[r2SCAN meta-GGA] ordered Mg0.5Zn0.5S0.5Se0.5 (P6_3mc): strong-absorption edge at α = 10 × 10⁴ cm⁻¹ = 3.714 eV, optical reflectivity at a wavelength of 589 nm = 17.05 %, refractive index n (λ = 589 nm) = 2.406, extinction coefficient at 589 nm = 0.000, refractive index n (λ = 193 nm) = 2.691, extinction coefficient at 193 nm = 1.515
[r2SCAN meta-GGA] SbF3 (P63/mmc): strong-absorption edge at α = 10 × 10⁴ cm⁻¹ = 4.712 eV, optical reflectivity at a wavelength of 589 nm = 12.55 %, refractive index n (λ = 589 nm) = 2.097, extinction coefficient at 589 nm = 0.000, extinction coefficient at 193 nm = 1.096; vs observed: SbF3 (Ama2): refractive index = 1.667 (at 589 nm, greatest principal value)
[TASK] Hg2ZnSeTe2 (P3m1), at 4 GPa: strong-absorption edge at α = 10 × 10⁴ cm⁻¹ = 2.008 eV, optical reflectivity at a wavelength of 589 nm = 30.01 %, refractive index n (λ = 589 nm) = 3.306, refractive index n (λ = 193 nm) = 2.098, extinction coefficient at 193 nm = 1.912
[r2SCAN meta-GGA] Ba2Bi2O5 (P21/c): strong-absorption edge at α = 10 × 10⁴ cm⁻¹ = 3.423 eV, optical reflectivity at a wavelength of 589 nm = 16.64 %, refractive index n (λ = 589 nm) = 2.378, extinction coefficient at 589 nm = 0.000, refractive index n (λ = 193 nm) = 1.988, extinction coefficient at 193 nm = 1.331
[HSE06 hybrid DFT] tetragonal Bi4Ti3O12: strong-absorption edge at α = 10 × 10⁴ cm⁻¹ = 4.417 eV, optical reflectivity at a wavelength of 589 nm = 19.43 %, refractive index n (λ = 589 nm) = 2.576, extinction coefficient at 589 nm = 0.000, refractive index n (λ = 193 nm) = 2.554, extinction coefficient at 193 nm = 1.882; vs observed: Bi4Ti3O12 (phase not stated): refractive index = 2.59 (single crystal)
[r²SCAN+D3(BJ)] Xe (Fm-3m): strong-absorption edge at α = 10 × 10⁴ cm⁻¹ = 7.667 eV, optical reflectivity at a wavelength of 589 nm = 4.721 %, refractive index n (λ = 589 nm) = 1.555, extinction coefficient at 589 nm = 0.000, refractive index n (λ = 193 nm) = 1.806, extinction coefficient at 193 nm = 0.000; vs observed: Xe (solid, Fm-3m): refractive index = 1.49 (40 K)
[DFT (PBEsol)] CuCNSe (P63mc), on the lattice of CuCNS: strong-absorption edge at α = 10 × 10⁴ cm⁻¹ = 2.933 eV, optical reflectivity at a wavelength of 589 nm = 22.78 %, refractive index n (λ = 589 nm) = 2.825, extinction coefficient at 589 nm = 0.047, refractive index n (λ = 193 nm) = 1.665, extinction coefficient at 193 nm = 0.912
[SCAN] ordered Be3Cd0.5Hg0.5S4 (F-43m): strong-absorption edge at α = 10 × 10⁴ cm⁻¹ = 3.786 eV, optical reflectivity at a wavelength of 589 nm = 18.67 %, refractive index n (λ = 589 nm) = 2.522, extinction coefficient at 589 nm = 0.000, refractive index n (λ = 193 nm) = 3.540, extinction coefficient at 193 nm = 1.311
[r2SCAN meta-GGA] ordered RbTe0.75Se0.25 (Pm), on the lattice of Cs4Te3Se: strong-absorption edge at α = 10 × 10⁴ cm⁻¹ = 1.812 eV, optical reflectivity at a wavelength of 589 nm = 18.97 %, refractive index n (λ = 589 nm) = 2.120, extinction coefficient at 589 nm = 0.855, refractive index n (λ = 193 nm) = 1.376, extinction coefficient at 193 nm = 1.373
[DFT (PBEsol)] BaSc2Te4O12 (P-1), -2.4% uniaxial strain along [100]: strong-absorption edge at α = 10 × 10⁴ cm⁻¹ = 3.702 eV, optical reflectivity at a wavelength of 589 nm = 14.75 %, refractive index n (λ = 589 nm) = 2.247, extinction coefficient at 589 nm = 0.000, refractive index n (λ = 193 nm) = 1.972, extinction coefficient at 193 nm = 1.384
[HSE12s] Pb3CdSe4 (I4/mmm): strong-absorption edge at α = 10 × 10⁴ cm⁻¹ = 1.851 eV, optical reflectivity at a wavelength of 589 nm = 50.36 %, refractive index n (λ = 589 nm) = 5.604, refractive index n (λ = 193 nm) = 1.058, extinction coefficient at 193 nm = 1.543
[sX-LDA] Na5InF8 (I-4): strong-absorption edge at α = 10 × 10⁴ cm⁻¹ = 7.703 eV, optical reflectivity at a wavelength of 589 nm = 2.582 %, refractive index n (λ = 589 nm) = 1.383, extinction coefficient at 589 nm = 0.000, refractive index n (λ = 193 nm) = 1.488, extinction coefficient at 193 nm = 0.000
[HSE06 hybrid DFT] ordered GeS0.4Se0.2Te0.4 (I4mm) (remark: doubtful): strong-absorption edge at α = 10 × 10⁴ cm⁻¹ = 0.998 eV
[DFT (PBEsol)] ordered Ga0.2Al0.8P0.8As0.2 (R3m), +3.6% shear strain between [0001] and [11-20]: strong-absorption edge at α = 10 × 10⁴ cm⁻¹ = 2.917 eV, optical reflectivity at a wavelength of 589 nm = 31.49 %, refractive index n (λ = 589 nm) = 3.557, extinction coefficient at 589 nm = 0.045, refractive index n (λ = 193 nm) = 1.212, extinction coefficient at 193 nm = 2.775
[DSH] α-PbO2-type SnO2, -3% biaxial strain in the (100) plane: strong-absorption edge at α = 10 × 10⁴ cm⁻¹ = 5.831 eV, optical reflectivity at a wavelength of 589 nm = 9.042 %, refractive index n (λ = 589 nm) = 1.860, extinction coefficient at 589 nm = 0.000, refractive index n (λ = 193 nm) = 2.119, extinction coefficient at 193 nm = 0.243; vs observed: unstrained SnO2 (P42/mnm): refractive index = 1.997 (at 589 nm)
[rev-vdW-DF2] Bi3GaS3Te3 (Pm), +2.4% biaxial strain in the (001) plane, other dimensions held: strong-absorption edge at α = 10 × 10⁴ cm⁻¹ = 1.450 eV, optical reflectivity at a wavelength of 589 nm = 52.24 %, refractive index n (λ = 589 nm) = 5.113, extinction coefficient at 589 nm = 2.336, refractive index n (λ = 193 nm) = 1.128, extinction coefficient at 193 nm = 1.342